CdSnS2 (Cm, no. 8) | PBE+D3(BJ) | energy of formation: -0.53 eV/atom
MgPbSSe (R3m, no. 160) | PBE | energy of formation: -0.85 eV/atom
IrSbS (Pmn21) | LDA | energy of formation: -0.58 eV/atom
ordered Hf2Nb0.5Ta2.5Si3 (P3, no. 143) | PBE (remark: doubtful: it includes the strain energy of another functional's geometry) | energy of formation: -0.62 eV/atom
MgAg4Ge (P-6m2, no. 187) | SevenNet-l3i5 (machine-learned potential) | energy of formation: -0.01 eV/atom
TaNbP2 (Imm2) | SevenNet-l3i5 (machine-learned potential) | energy of formation: -0.97 eV/atom
ordered BaHf0.5Zr0.5O3 (P4/mmm, no. 123) | WC | energy of formation: -3.55 eV/atom
AlB5N6 (Amm2, no. 38) | LDA (remark: doubtful: it includes the strain energy of another functional's geometry) | energy of formation: -1.22 eV/atom
TaBiO2Se2 (Cmmm, no. 65) | r²SCAN (remark: doubtful: it includes the strain energy of another functional's geometry) | energy of formation: -1.21 eV/atom
SnAlCu (I4mm, no. 107) | PET-OMat-S (machine-learned potential) | energy of formation: 0.08 eV/atom
Ni4Co2PtMn (Pmm2, no. 25) | PET-OMat-S (machine-learned potential) | energy of formation: -0.05 eV/atom
AuNaCl2 (P4/mmm, no. 123) | PBE | energy of formation: -0.84 eV/atom
Hf2PbSrO6 (P4/mmm, no. 123) | SevenNet-0+D3(BJ) (machine-learned potential) | energy of formation: -3.07 eV/atom
ordered InTe0.5S0.5 (Ama2, no. 40) | MACE-MPA-0 (machine-learned potential) | energy of formation: -0.35 eV/atom
GaIn2P3 (P3m1, no. 156) | PBEsol | energy of formation: -0.25 eV/atom
AlRbBr4 (P2_1/c, no. 14) | PBEsol | energy of formation: -1.42 eV/atom
SnZn4S5 (I-4m2) | PBE | energy of formation: -0.64 eV/atom
Ga3AlPBi3 (Cm, no. 8) | PBE | energy of formation: -0.04 eV/atom
Pd2BaAs2 (I4/mmm, no. 139), initial structure: C2/m | PBE | energy of formation: -0.81 eV/atom
gallium phosphide (R-3m, no. 166) | PBE | energy of formation: -0.29 eV/atom; vs expt.: GaP (sphalerite, F-43m): formation enthalpy -24.4 kcal/mol (298 K, dissociation pressure)
SnCs4S4 (P-43m, no. 215) | PET-OMat-S (machine-learned potential) | energy of formation: -1.00 eV/atom
rutile-type chromium dioxide | PBEsol | energy of formation: -2.00 eV/atom; vs expt.: formation enthalpy -582 kJ/mol (298 K)
ordered AlP0.4As0.4Sb0.2 (I-4m2, no. 119) | PBEsol | energy of formation: -0.39 eV/atom
Nb2S2SeTe (P3m1) | PBE (remark: doubtful: it includes the strain energy of another functional's geometry) | energy of formation: -0.85 eV/atom
ordered Hf0.5Ti0.5N (P-6m2, no. 187) | PBE (remark: doubtful: it includes the strain energy of another functional's geometry) | energy of formation: -1.76 eV/atom
TaWS2Se2 (P-6m2) | PBE (remark: doubtful: it includes the strain energy of another functional's geometry) | energy of formation: -0.78 eV/atom
SnC3Si (R3m, no. 160) | PET-MAD-S 1.6 (machine-learned potential) | energy of formation: 0.73 eV/atom
thortveitite-type manganese pyrovanadate | PBE+U | energy of formation: -2.32 eV/atom
VRe3P4 (Pmm2) | PBEsol (remark: doubtful: it includes the strain energy of another functional's geometry) | energy of formation: -0.43 eV/atom
B2 ruthenium monosilicide | PBE | energy of formation: -0.62 eV/atom; vs expt.: RuSi (phase not stated): formation enthalpy -67 kJ/mol (298 K)
europium thioaluminate (Cccm, no. 66) | PBE+U | energy of formation: -1.73 eV/atom
aluminum vanadate (I-4m2, no. 119) | PBEsol (remark: doubtful: it includes the strain energy of another functional's geometry) | energy of formation: -2.51 eV/atom